First-principles data

PET-MAD-S 1.6 (machine-learned potential) predicts that ordered Zr0.5Ti0.5NH in P4mm has a mixing enthalpy with respect to P4/nmm ZrNH and P4/nmm TiNH of 31.38 meV/atom.